RPBE at r2SCAN's lattice gives Si on Hf's site next to W on Hf's site in HfZrO4 (space group Pc) (polar orthorhombic phase, Hf and Zr in alternate (001) planes, charge +2, C1 symmetry, local vibrational mode: the highest of 3 found about its light atoms) (remark: its lab check passed, but had no case like this) an ω<sub>harm</sub> (96-site cell, 1 k-point) of 858 cm-1.